First-principles data

compound & symmetry & system & functional & work function [eV] \\
\hline
Co5 Nb1 Sc4 (101) surface & P4/mmm & 12.1 Å slab & HSE & 3.62 \\